r²SCAN ΔSCF predicts that an O atom (of a hydroxyl; neighbours In at 2.14 Å (which has 5 O), In at 2.22 Å (6 O); H at 0.974 Å; 0.97 Å from the defect) at interstitial H (charge -1; as a hydroxyl; nearest metals In at 2.6 Å, In at 2.7 Å, In at 3.0 Å, Zn at 3.0 Å and In at 3.2 Å) in amorphous multicomponent oxide with In, Ga and Zn cations in a mole ratio of 4:2:3 (remark: a learned potential made the glass; metals trap two of the electrons, and in HSE06 such forms are almost never as stable as charge +1; without the cell's charged background, about 0.2 eV higher per unit of positive charge) has a core-level O 1s binding-energy shift (relative to its element's mean in the defect-free film) of 1.12 eV.
r²SCAN ΔSCF predicts that an O atom (neighbours Ga at 1.87 Å (which has 4 O), Ga at 1.90 Å (4 O), Ga at 1.92 Å (4 O); 2.81 Å from the defect) at an O vacancy (charge 0; the missing O was bonded to 3 Ga; nearest metals Ga at 1.5 Å, Ga at 1.6 Å, Ga at 2.2 Å, Ga at 3.4 Å and Ga at 3.5 Å) in amorphous Ga₂O₃ (a-Ga₂O₃) (remark: not checked against measurements; a learned potential made the glass) has a core-level O 1s binding-energy shift (relative to its element's mean in the defect-free film) of 0.73 eV.
RPBE ΔSCF on r²SCAN+rVV10 geometries predicts that an O atom (bonded to Mo, and to Ir of the surface) of intact adsorbed MoO2Cl2 on Ir(111)-(2×2)-O (θ = 1/4, fcc sites) (adsorption density 0.98 nm⁻²) (remark: not checked against measurements; a bond of the surface opens) has a core-level O 1s binding-energy shift (relative to O bonded to Mo in gaseous MoO2Cl2, after adding the adsorbate-free surface's work function) of -2.94 eV.
PBEsol ΔSCF on r²SCAN geometries predicts that a vacancy on the O sublattice paired with a Cl-for-O substitution (V(O)–Cl(O)) in sapphire (aluminium oxide) (charge +1, atom: O with 3 Al at 1.80 to 1.90 Å, 2.7 Å from the defect) (remark: such values missed their lab check) has a core-level O 1s binding-energy shift (relative to the perfect crystal) of -0.33 eV.
r²SCAN ΔSCF gives an O interstitial defect paired with a C interstitial defect (Oᵢ–Cᵢ) in diamond cubic silicon (charge 0, atom: O with 3 Si at 1.75 to 1.86 Å, part of the defect) (remark: such values missed their lab check; one k-point can split like atoms by about 0.3 eV) a core-level O 1s binding-energy shift (relative to interstitial O at charge 0) of 1.47 eV, an initial-state part of the O 1s shift (relative to interstitial O at charge 0) of 1.77 eV and a final-state (screening) part of the O 1s shift (relative to interstitial O at charge 0) of -0.30 eV.
RPBE ΔSCF on r²SCAN+rVV10 geometries predicts that an O atom (bonded to C, and to 2 Mo of the surface; O-C 1.19 Å, O-surface Mo 2.40 to 2.56 Å) of intact adsorbed Mo(CO)6 on O-covered Mo(110) (0.50 ML, threefold sites, 2×1) (adsorption density 0.89 nm⁻²) (remark: not checked against measurements; at best metastable, as a reacted form is lower) has a core-level O 1s binding-energy shift (relative to O bonded to C in gaseous hexacarbonylmolybdenum, after adding the adsorbate-free surface's work function) of -2.06 eV.
HSE06 ΔSCF on r²SCAN+rVV10 geometries predicts that an O atom (in CH3O; bonded to C, and to Hf of the surface; accepting an H bond from O) of reacted MeOH (split into CH3O (on Hf) and H (on O)) on bare monoclinic HfO2(001) (coverage 0.95 per nm²) (remark: not checked against measurements; the surface is metastable, as it has a lower form; other products may be lower) has a core-level O 1s binding-energy shift (relative to O bonded to H and C in gaseous MeOH) of -2.16 eV.
LAK ΔSCF on r²SCAN geometries predicts that an added O atom (bonded to 5 Ti at 2.05 to 2.24 Å; 2.4 Å into the electrode from the electrode's outer plane) at interstitial O (2.4 Å into the electrode from the electrode's outer plane) in a stack of monoclinic ZrO₂(010) sandwiched between TiN(001) electrodes with an excess of 5.5 O atoms/nm² (remark: atoms' shifts narrowly missed their lab check; one small model of the interface; includes a wider rearrangement of the stack; atoms move off their sites; the shift's zero is unsure by a few tenths of an eV; includes this model's interface dipole) has a core-level O 1s binding-energy shift (relative to the mean line 3 to 5.5 Å from the metal in the monoclinic ZrO2(010) without the defect) of 0.24 eV.
PBEsol ΔSCF on HSE06 geometries predicts that an O atom (bonded to 4 Al at 1.85 to 1.93 Å; 5.6 Å into the amorphous Al2O3 from the interface) in a stack of Al2O3 on As-terminated In0.5Ga0.5As(001) (remark: atoms' shifts narrowly missed their lab check; one small model of the interface; the alloy is an ordered stand-in) has a core-level O 1s binding-energy shift (relative to the mean line inside the amorphous Al2O3) of -0.33 eV, an initial-state part of the O 1s shift (relative to the mean line inside the amorphous Al2O3) of -0.50 eV and a final-state (screening) part of the O 1s shift (relative to the mean line inside the amorphous Al2O3) of 0.17 eV.
r²SCAN ΔSCF gives interstitial O in HfZrO4 in Pc (polar orthorhombic phase, Hf and Zr in alternate (001) planes, charge -2, atom: O with 3 Zr at 2.09 to 2.85 Å, 1 Hf at 2.10 Å and 6 O at 2.30 to 2.70 Å, part of the defect) (remark: such values missed their lab check) a core-level O 1s binding-energy shift (relative to the mean over O's sites in the perfect crystal) of -1.15 eV, an initial-state part of the O 1s shift (relative to the mean over O's sites in the perfect crystal) of -1.04 eV and a final-state (screening) part of the O 1s shift (relative to the mean over O's sites in the perfect crystal) of -0.11 eV.
PBEsol ΔSCF on HSE06 geometries gives an O atom (bonded to 1 Si at 1.66 Å and 1 Hf at 1.99 Å with an angle of 130°; 2.7 Å from the defect's centre; 2.6 Å into the amorphous SiO2 from the SiO2/HfO2 interface nearest the channel's lower face) at an O vacancy (charge 0; 2.2 Å into the amorphous SiO2 from the Si/SiO2 interface at the channel's lower face) in a stack of HfO₂/SiO₂/Si(001) (remark: atoms' shifts narrowly missed their lab check; one small model of the interface) a core-level O 1s binding-energy shift (relative to the mean line inside the amorphous SiO2 on the channel's upper face without the defect) of -1.54 eV, an initial-state part of the O 1s shift (relative to the mean line inside the amorphous SiO2 on the channel's upper face without the defect) of -0.68 eV and a final-state (screening) part of the O 1s shift (relative to the mean line inside the amorphous SiO2 on the channel's upper face without the defect) of -0.86 eV.
r²SCAN ΔSCF predicts that a Bi-for-Zn substitution (Bi(Zn)) in B4 zinc(II) oxide (charge +1, atom: O with 3 Zn at 1.99 to 2.01 Å and 1 Bi at 2.21 Å, 2.2 Å from the defect) (remark: such values missed their lab check) has a core-level O 1s binding-energy shift (relative to the perfect crystal) of 0.40 eV, an initial-state part of the O 1s shift (relative to the perfect crystal) of 0.77 eV and a final-state (screening) part of the O 1s shift (relative to the perfect crystal) of -0.37 eV.
HSE06 ΔSCF on r²SCAN+rVV10 geometries predicts that an O atom (bonded to Mo, and to Zn of the surface) of intact adsorbed MoO2Cl2 on InGaZnO₄ (amorphous, 6.9 surface OH per nm²) (adsorption density 0.86 nm⁻²) (remark: not checked against measurements; one small patch, and a learned potential made the glass; the surface is metastable, as it has a lower form; partly dissociated, with a bond stretched by over 18%; at best metastable, as a reacted form is lower; a bond of the surface opens) has a core-level O 1s binding-energy shift (relative to O bonded to Mo in gaseous MoO2Cl2) of -2.50 eV.
HSE06 ΔSCF on r²SCAN geometries gives Mg on Si's site next to interstitial H in alpha-quartz SiO2 in P3221 (charge -1, atom: O with 1 H at 0.99 Å, 1 Si at 1.64 Å and 1 Mg at 2.07 Å, 1.0 Å from the defect) (remark: such values missed their lab check) a core-level O 1s binding-energy shift (relative to the perfect crystal) of 0.08 eV.
r²SCAN ΔSCF on HSE06 geometries predicts that an O atom (bonded to 2 Si at 1.62 to 1.67 Å with an angle of 128°; 5.7 Å from the defect's centre; 1.0 Å into the amorphous SiO2 from the interface) at interstitial H (charge -1; 4.5 Å into the Si from the interface) in a stack of SiO₂-covered Si(110) (remark: atoms' shifts narrowly missed their lab check; one small model of the interface) has a core-level O 1s binding-energy shift (relative to the mean line inside the amorphous SiO2 without the defect) of -1.32 eV.
r²SCAN ΔSCF on HSE06 geometries gives an O atom (bonded to 1 H at 1.02 Å, 1 Si at 1.67 Å and 1 In at 2.14 Å; bonded to the added H; 1.3 Å into the amorphous SiO2 from the interface) at an O vacancy with added 2 H (charge +4; 0.8 Å into the amorphous SiO2 from the interface) in a stack of amorphous InGaZnO₄ with an amorphous SiO₂ overlayer (remark: atoms' shifts narrowly missed their lab check; one small model of the interface; includes a wider rearrangement of the stack; the passivant doesn't stay bonded at the defect; includes this model's interface dipole) a core-level O 1s binding-energy shift (relative to the mean line inside the amorphous InGaZnO4 without the defect) of 4.08 eV.
r²SCAN ΔSCF on HSE06 geometries gives an O atom (bonded to 1 Ga at 1.80 Å, 1 Zn at 1.95 Å and 1 In at 2.14 Å; 3.0 Å from the defect's centre; 1.7 Å into the amorphous In3GaZn2O8 from the interface) at an O vacancy with added F (charge +1; 0.6 Å into the amorphous In3GaZn2O8 from the interface) in a stack of amorphous In₃GaZn₂O₈ with an amorphous HfO₂ overlayer (remark: atoms' shifts narrowly missed their lab check; one small model of the interface; includes a wider rearrangement of the stack) a core-level O 1s binding-energy shift (relative to the same atom without the defect) of -0.38 eV.
r²SCAN ΔSCF on r²SCAN+rVV10 geometries gives an O atom (bonded to C, and to Ti of the surface) of intact adsorbed butanal on bare (100) face of TiN (adsorption density 0.86 nm⁻²) (remark: not checked against measurements) a core-level O 1s binding-energy shift (relative to O bonded to C in gaseous butanal, after adding the adsorbate-free surface's work function) of -4.96 eV, an initial-state part of the O 1s shift (relative to O bonded to C in gaseous butanal, after adding the adsorbate-free surface's work function) of -1.26 eV and a final-state (screening) part of the O 1s shift (relative to O bonded to C in gaseous butanal, after adding the adsorbate-free surface's work function) of -3.70 eV.
HSE06 ΔSCF on r²SCAN geometries predicts that an O atom (of a hydroxyl; neighbours Ga at 1.92 Å (which has 5 O), Ga at 2.04 Å (5 O), In at 2.55 Å (6 O); H at 0.991 Å; 0.99 Å from the defect) at interstitial H (charge -1; as a hydroxyl; nearest metals Ga at 2.4 Å, Ga at 2.5 Å, In at 2.6 Å, Ga at 2.7 Å and In at 2.9 Å) in amorphous multicomponent oxide with In, Ga and Zn cations in a mole ratio of 1:4:1 (remark: a learned potential made the glass; metals trap two of the electrons, and in HSE06 such forms are almost never as stable as charge +1; includes a lasting rearrangement of the glass; without the cell's charged background, about 0.2 eV higher per unit of positive charge) has a core-level O 1s binding-energy shift (relative to its element's mean in the defect-free film) of 1.37 eV.
HSE06 ΔSCF on r²SCAN geometries gives a H interstitial defect (Hᵢ) in wurtzite beryllia in P6₃mc (charge -1, atom: O with 4 Be at 1.58 to 1.68 Å, 2.0 Å from the defect) (remark: such values missed their lab check) a core-level O 1s binding-energy shift (relative to the perfect crystal) of -1.15 eV.
HSE06 ΔSCF on r²SCAN geometries gives an O atom (of a hydroxyl; neighbours Zn at 2.06 Å (which has 5 O), Ga at 2.11 Å (5 O), In at 2.49 Å (6 O); H at 0.970 Å; 0.97 Å from the defect) at interstitial H (charge -1; as a hydroxyl; nearest metals Zn at 2.5 Å, Ga at 2.5 Å, In at 2.7 Å, In at 2.8 Å and Ga at 3.0 Å) in amorphous multicomponent oxide with In, Ga and Zn cations in a mole ratio of 3:2:1 (remark: a learned potential made the glass; metals trap two of the electrons, and in HSE06 such forms are almost never as stable as charge +1; without the cell's charged background, about 0.2 eV higher per unit of positive charge) a core-level O 1s binding-energy shift (relative to its element's mean in the defect-free film) of 0.60 eV.
PBEsol ΔSCF on HSE06 geometries predicts that an O atom (bonded to 2 Si at 1.64 Å with an angle of 131°; 0.6 Å into the amorphous Si2N2O from the interface) in a stack of Si₂N₂O-covered Si(001) (remark: atoms' shifts narrowly missed their lab check; one small model of the interface) has a core-level O 1s binding-energy shift (relative to the mean line inside the amorphous Si2N2O) of -0.30 eV, an initial-state part of the O 1s shift (relative to the mean line inside the amorphous Si2N2O) of 0.23 eV and a final-state (screening) part of the O 1s shift (relative to the mean line inside the amorphous Si2N2O) of -0.53 eV.
LAK ΔSCF on r²SCAN geometries gives an O atom (neighbours In at 2.05 Å (which has 5 O), In at 2.09 Å (5 O), In at 2.18 Å (6 O); 2.54 Å from the defect) at an O vacancy (charge 0; the missing O was bonded to 4 In; nearest metals In at 1.9 Å, In at 2.1 Å, In at 2.2 Å, In at 2.4 Å and Zn at 3.5 Å) in non-crystalline In-Zn oxide of metal composition In:Zn = 1:1 (remark: not checked against measurements; a learned potential made the glass; it may ionize in a larger cell) a core-level O 1s binding-energy shift (relative to its element's mean in the defect-free film) of -0.13 eV.
HSE06 ΔSCF gives an O atom (bonded to 2 Si at 1.63 to 1.67 Å with an angle of 117°; 3.1 Å from the defect's centre; 0.4 Å into the amorphous SiO2 from the interface) at a Ge dangling bond (backed by two Si and one Ge) (charge +1; 1.7 Å into the Si0.5Ge0.5 from the interface) in a stack of SiO₂/Si₀.₅Ge₀.₅(001) with the substrate at its relaxed lattice constant (remark: atoms' shifts narrowly missed their lab check; one small model of the interface; the alloy is an ordered stand-in) a core-level O 1s binding-energy shift (relative to the mean line inside the amorphous SiO2 without the defect) of -0.85 eV.